First-principles data

a free-standing (110) film of 6 cation layers cut from rutile (P42/mnm) GeO2, 2×1 cell, bare, doped with 1 Hf for Ge per 36 Å² cell, dopants in the second cation layer by r2SCAN on r2SCAN+rVV10 geometries (remark: not checked against measurements) -> solution energy (taking up monoclinic HfO2 and giving off rutile GeO2) 1.342 eV per Hf, change on doping in the vacuum-level step (face near the dopants minus far face) -0.07 eV